| Compound | Space group | Case | Method | Remark | Result |
|---|---|---|---|---|---|
| a-InGaZnO₄ (cooling rate 3 K/ps) | - | In atom (with a share of the trapped electrons; neighbours O at 2.05, 2.20 and 2.29 Å; H at 1.79 Å; nearest metal In at 2.85 Å; 1.79 Å from the defect) at an O vacancy with one H 2.9 Å away (charge -1; as H on metal; the missing O was bonded to 3 In; the metals nearest to the vacant site are In at 1.9 Å, In at 1.9 Å, In at 2.0 Å, Zn at 2.9 Å and Ga at 3.5 Å) | HSE06 ΔSCF on r²SCAN geometries | not checked against measurements; a learned potential made the glass; metals trap two of the electrons, and in HSE06 such forms are almost never as stable as charge +1; includes a lasting rearrangement of the glass; without the cell's charged background, about 0.2 eV higher per unit of positive charge | core-level In 3d binding-energy shift (relative to its element's mean in the defect-free film) -0.25 eV |
| amorphous In-Ga oxide (In:Ga = 3:1) | - | In atom (bonded to 5 O; 3.80 Å from the defect) at an O vacancy holding two H (charge 0; as two H on metals; the missing O was bonded to 4 In; nearest metals In at 2.2 Å, In at 2.2 Å, In at 2.2 Å, In at 2.4 Å and In at 3.7 Å) | r2SCAN meta-GGA | not checked against measurements; a learned potential made the glass; with the core hole its sign may differ | initial-state In 1s binding-energy shift (relative to its element's mean in the defect-free film) -0.30 eV; initial-state In 1s binding-energy shift (relative to the same atom without the defect) 0.04 eV |
| alpha-quartz SiO2 | P3221 | Al on Si's site next to interstitial Li, charge +1, spin 1/2, about C1 symmetry, nucleus: O with 2 Si at 1.60 to 1.64 Å, 2.52 Å from the atom with the most spin | HSE06 hybrid DFT | HSE06, which gave the structure, may spread the hole too far | net p spin on the atom (in its PAW sphere) 0.083 electrons |
| single manganese adatom on a bare RuAl(110) surface | - | - | rev-vdW-DF2 | the same calculation in r2SCAN+rVV10 missed its lab check on barriers | hopping diffusion barrier in the easiest direction 0.700 eV |
| alpha-Al₂O₃ | R3̄c, #167 | Nᵢ center, 1E20 defects/cc, defect charge +3, free-carrier scattering off | PBEsol (partly with r²SCAN force constants) + T-matrix and Boltzmann transport | the same calculation in r2SCAN missed its lab check on dopants that give free carriers; the defect's scattering is probably a little low | lattice thermal conductivity at 300 K (perpendicular to c) 26.2 W/(m K); lattice thermal conductivity at 300 K (along c) 27.0 W/(m K) |
| the gas-phase ligand exchange InHCl2 + BH3 → InH2Cl + BH2Cl | - | - | CCSD(T)//ωB97X-D3(BJ) | not checked against measurements | reaction enthalpy at 298 K 12.2 kJ/mol |
| oxygen interstitial close to the amorphous HfO₂/amorphous In₃GaZn₂O₈ interface | - | 1.0 Å into the amorphous HfO2 from interface 1, bonded to 2 Hf + 1 O + 1 Zn at charge +2, bonded to 1 Hf + 1 In + 1 Zn at charge -2, Fermi level at the VBM of amorphous In3GaZn2O8, against O2 molecules | HISS | one site in one model; not checked against measurements | formation energy (charge +1) -0.92 eV; formation energy (charge 0) 0.65 eV; formation energy (charge -1) 3.22 eV; formation energy (charge -2) 4.87 eV |
| Ru(0001) with one fcc-bound H atom per top-layer Ru atom | - | N atom (in C16H41HfN4, which has no bond to the surface; bonded to 2 C and Hf; one of 3 alike) of reacted Hf(NEt2)4 (turned into C16H41HfN4 (with H from the slab, with no bond to the surface)), surface coverage 0.63 nm⁻² | r²SCAN on r²SCAN+rVV10 geometries | other products may be lower; the hole is probably overscreened in this small cell | Bader charge of N (with the core hole, counting its charge) -1.19 e; adsorbate's gain of Bader electrons with the core hole (which overstates the charge transfer) 0.39 |
| β-Si₃N₄(0001) functionalized with NH₂ at 6.0/nm² and NH at 6.0/nm² | - | band of the antisymmetric Si-N stretch of NH bonded to two Si (3 modes per cell) at the reacting site before the step N-H* + HfI4 → N-HfI3* + HI, supercell cross-section 1.5 nm² | r²SCAN+rVV10 | not checked against measurements; less sure, as it couples to atoms that were held | infrared intensity (per cell, field normal to the surface) 10 km/mol |
| amorphous indium gallium oxide with an atomic In:Ga ratio of 1:5 | - | O atom (bonded to 1 In and 2 Ga; 3.93 Å from the defect) at an O vacancy (charge +2; the missing O was bonded to 3 Ga; nearest metals Ga at 2.2 Å, Ga at 2.3 Å, Ga at 2.3 Å, Ga at 3.4 Å and In at 3.4 Å) | r2SCAN meta-GGA | not checked against measurements; a learned potential made the glass; without the cell's charged background, about 0.2 eV higher per unit of positive charge; with the core hole its sign may differ | initial-state O 1s binding-energy shift (relative to its element's mean in the defect-free film) -0.26 eV; initial-state O 1s binding-energy shift (relative to the same atom without the defect) 0.02 eV |
| the aqueous cleavage of the Si-O bond of Si(OH)3-OH by water (helped by F⁻) | - | 3 further explicit waters, etchant at 1 mol/L, associative path | r²SCAN-D4/SMD//B3LYP-D4 | this method missed its lab check; the change with temperature is unreliable | log10 of the Eyring rate per bond in s⁻¹ (80 °C, 1 mol/L of etchant) 0.9 |
| RuCp2 adsorbed on GaAs(110), with one OH on each top Ga and one H on each top As | - | adsorbed without dissociation, 0.74/nm² | rev-vdW-DF2//r²SCAN+rVV10 | not checked against measurements; the surface is metastable, as it has a lower form | adsorption energy (negative if bound) -0.56 eV |
| bare β-Ga2O3(010) | - | ordered monolayer of the amine C4H11N (R-NH2 → RNH2*, R = butyl), 1.46 molecules per nm², 1 per cell | BEEF-vdW on rev-vdW-DF2 geometries | this kind of calculation missed its lab check; such changes were mostly too negative | change in work function on coating (the step in the vacuum level, with no band bending) -1.15 eV |
| rutile GeO2 | P42/mnm | vacancy of O, net spin 1 μB at charge +1 and 0 μB at charge 0 | r2SCAN meta-GGA | one charge is never the lowest (negative U); such energies were too low in their lab check | vertical photoionization energy (electron release from charge 0) 2.20 eV; vertical emission energy if radiative (hole capture at charge 0) 0.30 eV |
| Si-H bond cleavage of cluster Si(GeH₃)₃-H (SiGe model) by F⁻(aq) with NH₄⁺(aq) | - | 1 M pre-complexed etchant, +3 explicit H2O, associative route | PBE0-D3(BJ)/SMD//B3LYP-D4 | this method missed its lab check; the change with temperature is unreliable | log10 of the Eyring rate per bond in s⁻¹ (80 °C, 1 mol/L of preassociated etchant) -3.5 |
| bulk LaCl3 | P63/m | etch reaction LaCl3(s) + 3 Htfac(g) → La(tfac)3(g) + 3 HCl(g) (tfac = trifluoroacetylacetonate) | r²SCAN+rVV10 | - | overall reaction energy per atom removed 2.48 eV |